DFT results

[transition-state theory on rev-vdW-DF2//r2SCAN+rVV10] a-Si3N4 with 4.3 NH2/nm² and 4.3 NH/nm², dicarbonyl(cyclopentadienyl)(ethyl)ruthenium adsorbed on a full inhibitor layer of acetic acid (bound by AcOH + NH2* → C2H3O2* + NH3; 4.3 per nm²), less one molecule per cell,, 1.16 nm² cell, gas at 10 Pa (remark: not checked against measurements; one patch of a glass that a learned potential made; the slab has a lower form; with estimated vibrations): log10 of the equilibrium fractional coverage by the intact molecule, ignoring reactions (250 °C) = -7.9